Calculations on gas-phase fragmentation of the MoCl⁻ anion to Mo⁻ and atomic Cl with ωB97M-V//ωB97X-D3(BJ) (remark: not checked against measurements; a ground state's spin is unsure) yield a dissociation energy at 0 K of 4.35 eV.
Calculations on elimination of a neutral Sr atom from gaseous Sr(O2CH)⁻ to form O2CH⁻ with ωB97M-V//ωB97X-D3(BJ) (remark: not checked against measurements) yield a dissociation energy at 0 K of 1.98 eV.
Calculations on the Pd(CO)3⁺ + CO dissociation channel of isolated Pd(CO)4⁺ with ωB97M-V//ωB97X-D3(BJ) (remark: not checked against measurements) yield a dissociation energy at 0 K of 0.54 eV.
Calculations on the gas-phase dissociation Se(NH2)(NEtMe)⁻ (in loosely held pieces) → Se(NEtMe)⁻ + NH2 with ωB97M-V//ωB97X-D3(BJ) (remark: not checked against measurements; the ion is at best metastable) yield a dissociation energy at 0 K of 0.66 eV.